First-principles data

Calculations on orthorhombic Ir₃RuO₈ in Immm, #71 with r2SCAN+rVV10 yield an atomic volume of 10.5 Å^3/atom.
With HSE12s, we obtain for a (100)-oriented tetragonal MnAg₃S₄ surface in I4̄2m, #121 (film thickness 5.6 Å) a net magnetization of 0.25 μ_B/atom.
Calculations on zirconium replacing titanium (ZrTi) (site 2 of 2) in tetragonal Ti₈GaC₄ in I4/m, #87 (with 4.17% zirconium) with DFT (r2SCAN) yield an a-axis length of 10.59 angstrom, a c-axis lattice parameter of 3.120 angstrom, a mean dopant-site bond length (CN = 3) of 2.263 angstrom and a volumetric strain based on volume per atom of 1.051 %.
With DFT (r2SCAN), we obtain for molybdenum replacing vanadium (Mo_V) in A15 V₃Ge (with 16.7% molybdenum) a DOS near E_F (about ±0.4 eV) of 1.024 states/eV per atom.